| Crystal | Space group | Functional | Result |
|---|---|---|---|
| gallium(III) telluride (Ga2Te3) | Cc, monoclinic | r2SCAN+rVV10 | elastic tensor component C44 17.1 GPa; elastic tensor component C55 17.9 GPa; elastic tensor component C66 22.5 GPa; elastic tensor component C15 6.8 GPa; elastic tensor component C25 -6.8 GPa; elastic tensor component C35 -1.9 GPa |
| C13H16N2O2S | P-1 | r2SCAN+rVV10 | elastic tensor component C44 7.3 GPa; elastic tensor component C55 17.3 GPa; elastic tensor component C66 3.4 GPa; elastic tensor component C14 2.5 GPa; elastic tensor component C15 -2.3 GPa; elastic tensor component C16 -1.3 GPa |